Formula, Space group, Method, Paramagnet's gap by DMFT [eV], Mass enhancement by DMFT, "Electronic heat capacity coefficient γ by DMFT, per formula unit [mJ/(mol K²)]", Largest instantaneous local moment along one axis by DMFT [μB], Paramagnet's largest lasting local moment along one axis by DMFT [μB]
hexagonal CoSn8, P-62m, "PBEsol+DMFT at 600 K with a fixed double counting, paramagnetic", 0.0, 1.11, 13.5, 1.39, 0.17